Ac₃CrN₅ (space group I4/mcm, #140); r2SCAN+SOC; valence spin splitting 0.00 meV; valence spin splitting coefficient α 0.00 eV Å; conduction spin splitting 0.00 meV; conduction spin splitting coefficient α 0.00 eV Å
VOF₃ (space group P2₁/c, #14); r2SCAN+SOC; valence spin splitting 0.00 meV; valence spin splitting coefficient α 0.00 eV Å; conduction spin splitting 0.00 meV; conduction spin splitting coefficient α 0.00 eV Å
Ba₃Si₃ON₅Cl (space group Cc, #9); r2SCAN+SOC; valence spin splitting 0.00 meV; conduction spin splitting 0.00 meV
CdSb₂ (space group Pna2₁, #33); r2SCAN+SOC; valence spin splitting 0.00 meV; conduction spin splitting 0.00 meV
Sr₂Ge₂Se₅ (space group P2₁/c, #14); r2SCAN+SOC; valence spin splitting 0.00 meV; valence spin splitting coefficient α 0.00 eV Å; conduction spin splitting 0.00 meV; conduction spin splitting coefficient α 0.00 eV Å
AlTaO4 (space group Pnc2); r2SCAN+SOC; valence spin splitting 0.00 meV; conduction spin splitting 45 meV
SrP₂O₆ (space group P2₁, #4); r2SCAN+SOC; valence spin splitting 0.00 meV; conduction spin splitting 0.00 meV
Tl₃Hg₂ZnF₉ (space group P3̄m1, #164); r2SCAN+SOC; valence spin splitting 0.00 meV; valence spin splitting coefficient α 0.00 eV Å; conduction spin splitting 0.00 meV; conduction spin splitting coefficient α 0.00 eV Å
Rb₃Y(BO₃)₂ (space group P3̄m1, #164); r2SCAN+SOC; valence spin splitting 0.00 meV; valence spin splitting coefficient α 0.00 eV Å; conduction spin splitting 0.00 meV; conduction spin splitting coefficient α 0.00 eV Å
BaCaAl4O8 (space group P-31m); r2SCAN+SOC; valence spin splitting 0.00 meV; valence spin splitting coefficient α 0.00 eV Å; conduction spin splitting 0.00 meV; conduction spin splitting coefficient α 0.00 eV Å
CsNaPb2Cl6 (space group R3); r2SCAN+SOC; valence spin splitting 0.00 meV; valence spin splitting coefficient α 0.15 eV Å; conduction spin splitting 380 meV; conduction spin splitting coefficient α 1.7 eV Å
Tl₂SeO₄ (space group P2₁2₁2₁, #19); r2SCAN+SOC; valence spin splitting 1 meV; conduction spin splitting 20 meV
PaO(PO₄) (space group C2/c, #15); r2SCAN+SOC; valence spin splitting 0.00 meV; valence spin splitting coefficient α 0.00 eV Å; conduction spin splitting 0.00 meV; conduction spin splitting coefficient α 0.00 eV Å
LaInS₂ (space group R3m, #160); r2SCAN+SOC; valence spin splitting 0.00 meV; conduction spin splitting 35 meV; conduction spin splitting coefficient α 0.28 eV Å
ordered Sn₀.₅Ge₀.₅Se (space group Pmn2₁, #31); r2SCAN+SOC; valence spin splitting 0.00 meV; conduction spin splitting 63 meV
La₃CoAl₂O₉ (space group P3̄m1, #164); r2SCAN+SOC; valence spin splitting 0.00 meV; valence spin splitting coefficient α 0.00 eV Å; conduction spin splitting 0.00 meV; conduction spin splitting coefficient α 0.00 eV Å
NaBiCd2Cl8 (space group P2/m); r2SCAN+SOC; valence spin splitting 0.00 meV; valence spin splitting coefficient α 0.00 eV Å; conduction spin splitting 0.00 meV; conduction spin splitting coefficient α 0.00 eV Å
YHfSbO6 (space group P-31c); r2SCAN+SOC; valence spin splitting 0.00 meV; valence spin splitting coefficient α 0.00 eV Å; conduction spin splitting 0.00 meV; conduction spin splitting coefficient α 0.00 eV Å
Cs2NpTa3O12 (space group R-3m); r2SCAN+SOC; valence spin splitting 0.00 meV; valence spin splitting coefficient α 0.00 eV Å; conduction spin splitting 0.00 meV; conduction spin splitting coefficient α 0.00 eV Å
RbLiPtBr₆ (space group P312, #149); r2SCAN+SOC; valence spin splitting 170 meV; conduction spin splitting 22 meV
TlCu2Br3 (space group Cmcm); r2SCAN+SOC; valence spin splitting 0.00 meV; valence spin splitting coefficient α 0.00 eV Å; conduction spin splitting 0.00 meV; conduction spin splitting coefficient α 0.00 eV Å
Cs₅BiO₄F₂ (space group Amm2, #38); r2SCAN+SOC; valence spin splitting 0.00 meV; valence spin splitting coefficient α 0.10 eV Å; conduction spin splitting 0.00 meV
Cs₂LiInSb₂ (space group Ibam, #72); r2SCAN+SOC; valence spin splitting 0.00 meV; valence spin splitting coefficient α 0.00 eV Å; conduction spin splitting 0.00 meV; conduction spin splitting coefficient α 0.00 eV Å
Ba2ScGaO5 (space group Imma); r2SCAN+SOC; valence spin splitting 0.00 meV; valence spin splitting coefficient α 0.00 eV Å; conduction spin splitting 0.00 meV; conduction spin splitting coefficient α 0.00 eV Å